First-principles data

MgAl2O4 spinel (space group Fd-3m), interstitial Ni by r2SCAN → distance from the Ni atom to its nearest neighbour, O (charge +4) 1.87 Å, distance from the Ni atom to its nearest neighbour, O (charge +3) 1.87 Å, distance from the Ni atom to its nearest neighbour, O (charge +2) 1.92 Å, distance from the Ni atom to its nearest neighbour, O (charge +1) 1.84 Å, distance from the Ni atom to its nearest neighbour, O (charge 0) 1.83 Å, distance from the Ni atom to its nearest neighbour, O (charge -2) 1.98 Å